We ran r2SCAN meta-GGA on Sr2CuInO3S [P4/nmm] and found that its quadrupole coupling size (In) is 169 MHz, its highest NQR line (In) is 28.1 MHz, its field gradient Vzz (S) is -0.88 ×10²¹ V/m², its field gradient's asymmetry (S) is 0.00, its quadrupole coupling size (S) is 1.47 MHz and its highest NQR line (S) is 0.735 MHz.
We ran r2SCAN meta-GGA on LuTi2Ga4 intermetallic [I4/mmm] and found that its quadrupole coupling size (Ti) is 15.5 MHz, its highest NQR line (Ti) is 3.33 MHz, its field gradient Vzz (Ga) is -6.90 ×10²¹ V/m², its field gradient's asymmetry (Ga) is 0.36, its quadrupole coupling size (Ga) is 28.5 MHz and its highest NQR line (Ga) is 14.6 MHz.
We ran r2SCAN meta-GGA on TiReSi [P-62m] and found that its quadrupole coupling size (Re) is 609 MHz and its highest NQR line (Re) is 181 MHz.
When NaSbTeS [R3m] is calculated with r²SCAN+rVV10, the quadrupole coupling size (S) is 3.49 MHz and the highest NQR line (S) is 1.74 MHz.
We ran r2SCAN meta-GGA on Rb2BaZn3F12 [R-3m] and found that its quadrupole coupling size (Ba) is 39.1 MHz, its highest NQR line (Ba) is 19.6 MHz, its field gradient Vzz (Zn) is 2.88 ×10²¹ V/m², its field gradient's asymmetry (Zn) is 0.54, its quadrupole coupling size (Zn) is 8.49 MHz and its highest NQR line (Zn) is 2.42 MHz.
When Tl3MnSb2S6 [P-1] is calculated with r2SCAN meta-GGA, the quadrupole coupling size (Sb) is 180 MHz and the highest NQR line (Sb) is 54.0 MHz.
When La2O3 [R-3c] is calculated with r2SCAN meta-GGA, the quadrupole coupling size (O) is 0.670 MHz and the highest NQR line (O) is 0.181 MHz.
When Sr2Pd5Cu2Bi intermetallic [P4/mbm] is calculated with r2SCAN meta-GGA, the quadrupole coupling size (Cu) is 32.5 MHz, the highest NQR line (Cu) is 16.8 MHz, the field gradient Vzz (Bi) is 31.8 ×10²¹ V/m², the field gradient's asymmetry (Bi) is 0.00, the quadrupole coupling size (Bi) is 324 MHz and the highest NQR line (Bi) is 54.1 MHz.